Simulation summary

We ran DFT (PBE) on Mn₂ZnAl (P4/mmm) (+1.6% uniaxial deformation along [001], cell otherwise fixed) and found that its net magnetization is 1.28 Bohr magnetons per atom. When RbK₂Ni₂O₄ (Cmcm) is calculated with r2SCAN meta-GGA, the net magnetization is 0.11 Bohr magnetons per atom. We ran revTPSS on FeCoPdAu (Pmmm) and found that its net magnetization is 1.32 Bohr magnetons per atom. When ordered Ta₀.₅Nb₀.₅Co₂ (R-3m) (-3% uniaxial deformation along [1-100], cell otherwise fixed) is calculated with DFT (PBEsol), the net magnetization is 0.00 Bohr magnetons per atom. We ran HSE03 on Ag₂CoSnO₄ (C2/m) (antiferromagnetic order between adjacent (110) planes) and found that its net magnetization is 0.00 Bohr magnetons per atom. When Mn₃PtNi₈ (C2/m) is calculated with DFT (PBEsol), the net magnetization is 1.15 Bohr magnetons per atom. We ran DFT (PBE) on TiW₃Co₈ (P-4m2) (using the TiNb₃Co₈ cell parameters) (remark: doubtful: the run may have ended in a false, metastable or unconverged electronic or spin state) and found that its net magnetization is 0.00 Bohr magnetons per atom. We ran DFT (PBE) on Gd2EuO3 (Imm2) (+3% uniaxial strain along [100]) and found that its net magnetization is 0.00 Bohr magnetons per atom. When L21 MnRh₂Ge is calculated with LAK, the net magnetization is 1.26 Bohr magnetons per atom. As measured, it has a saturation moment per atom of 1.16 μB (L2_1 Heusler). We ran rSCAN on MoCrB₄ (P6/mmm) (+2.25% [1-100] uniaxial strain) and found that its net magnetization is 0.00 Bohr magnetons per atom. When PtCo2Ni (P3m1) (-0.8% uniaxial strain along [1-100]) is calculated with DFT (PBE), the net magnetization is 1.11 Bohr magnetons per atom. When IrNiCu (Fmm2) is calculated with DFT-LDA (remark: doubtful), the net magnetization is 0.22 Bohr magnetons per atom.